GGA-PBE predicts that Ga2PSb (P-4m2) (-2.4% biaxial strain in the (001) plane) has a strain normal to the (001) plane of 1.922 %.
GGA-PBE predicts that stannite copper cadmium tin selenide ((001)-plane biaxial strain: +1%) (remark: doubtful) has a strain normal to the (001) plane of -1.247 %.
LDA predicts that manganous oxide (I4̄m2) ((001)-plane biaxial strain: -1.5%) has a strain normal to the (001) plane of 2.445 %.
GGA-PBE gives CuNiRh (I4mm) ((001)-plane biaxial strain: +2%) (remark: doubtful) a strain normal to the (001) plane of -3.119 %.
r²SCAN predicts that rutile tin(IV) oxide ((001)-plane biaxial strain: +1.6%) has a strain normal to the (001) plane of -1.040 %.
r²SCAN gives Pt₃Co₂Si₁₀ (I4/mmm) ((001)-plane biaxial strain: +1.2%) a strain normal to the (001) plane of -1.456 %.
r²SCAN gives tetragonal titanium(II) hydride ((001)-plane biaxial strain: +0.8%) a strain normal to the (001) plane of -0.909 %.
GGA-PBE gives Ba2Mn2Sb3Bi (I4mm) (-3% biaxial strain in the (001) plane) a strain normal to the (001) plane of 2.710 %.
GGA-PBEsol gives δ′-dititanium nitride ((001)-plane biaxial strain: -1.6%) a strain normal to the (001) plane of 0.920 %.
GGA-PBE gives AlTlH₄ (I4/mcm) ((001)-plane biaxial strain: +3%) a strain normal to the (001) plane of -2.471 %.
GGA-PBEsol gives Al₄NiPt₂Co (I4mm) ((001)-plane biaxial strain: -2%) a strain normal to the (001) plane of 3.317 %.
GGA-PBE gives ordered SrHf₀.₅Ti₀.₅O₃ (P4/m) ((001)-plane biaxial strain: +1.5%) a strain normal to the (001) plane of -0.872 %.
GGA-PBEsol gives tetragonal lead(II) titanate (P4mm) ((001)-plane biaxial strain: +1.6%) a strain normal to the (001) plane of -3.426 %.
GGA-PBEsol gives SnBa₃S₅ (I4/mcm) ((001)-plane biaxial strain: +2%) a strain normal to the (001) plane of -1.827 %.
GGA-PBE predicts that Sn3Ge (P-4m2) (-0.8% biaxial strain in the (001) plane) has a strain normal to the (001) plane of 0.734 %.
GGA-PBEsol gives ordered MgSn₀.₅Si₀.₅N₂ (I4̄) ((001)-plane biaxial strain: +3%) a strain normal to the (001) plane of -4.490 %.
GGA-PBEsol gives HfGeSi₂O₈ (I4̄m2) ((001)-plane biaxial strain: -1%) a strain normal to the (001) plane of 0.753 %.
GGA-PBE gives ordered In₀.₁₂₅Ga₀.₇₅Al₀.₁₂₅N (P4̄2m) ((001)-plane biaxial strain: +2.4%) a strain normal to the (001) plane of -2.659 %.
GGA-PBEsol gives InGa2Al2As5 (I-4m2) (+3% biaxial strain in the (001) plane) a strain normal to the (001) plane of -3.136 %.
GGA-PBE predicts that GeHf₅N₈ (I4̄) ((001)-plane biaxial strain: -2%) has a strain normal to the (001) plane of 15.97 %.
GGA-PBE gives Ni₄CoSi₁₀ (I4/mmm) ((001)-plane biaxial strain: +1%) a strain normal to the (001) plane of -1.404 %.
LDA gives NdZnSbO (P4/nmm) (-1.5% biaxial strain in the (001) plane) a strain normal to the (001) plane of 1.725 %.
GGA-PBEsol predicts that CPb₃ (P4̄m2) ((001)-plane biaxial strain: +2%) has a strain normal to the (001) plane of -1.586 %.
GGA-PBE predicts that Ni₅Fe₂Mn₃ (P4/mmm) ((001)-plane biaxial strain: -0.75%) has a strain normal to the (001) plane of 1.051 %.